- Zr4Mn2In5 in P2/m: r²SCAN with spin–orbit coupling orbital moments (spins along [0.04 0 1], Mn) 0.002 μB, orbital moments (spins along b, Mn) 0.005 μB
- Sr₂Hf₃O₈ in C2/m, Hf vacancy, 4h position, fractional coordinates 0, 0.26, 0.5: r²SCAN with HSE06 band edges unpaired electrons (charge +4) 2